Calculated properties

## SnBeP2 (P-4m2)
r²SCAN results
magnetic moment per atom: 0.0 Bohr magnetons per atom

## NbTi2O5N (P2_1/c)
r²SCAN results
magnetic moment per atom: 0.0 Bohr magnetons per atom

## CdPb3O4 (P-43n)
r²SCAN results
magnetic moment per atom: 0.0 Bohr magnetons per atom

## V2CsO5 (P2_1/c)
r2SCAN+U results
magnetic moment per atom: 0.0 Bohr magnetons per atom

## ordered ReGe0.5Si0.5 (P-6m2)
r²SCAN results
magnetic moment per atom: 0.0 Bohr magnetons per atom

## Y3Gd4LaO8Te2F4 (Amm2)
r²SCAN results
remark: the magnetic order is undecided
magnetic moment per atom: 0.0 Bohr magnetons per atom

## Rh2OsReHf4 (P4/mmm)
r²SCAN results
magnetic moment per atom: 0.0 Bohr magnetons per atom

## CuNOF4 (Cc)
HSEsol results
magnetic moment per atom: 0.0 Bohr magnetons per atom